Simulation summary

LDA run on Sc4InN5 (R-3m) (remark: without LO-TO splitting) finished: top zone-centre optical mode = 651 cm⁻¹
SevenNet-l3i5 (machine-learned potential) run on BiYO2Te (I4mm) (remark: without LO-TO splitting) finished: top zone-centre optical mode = 419 cm⁻¹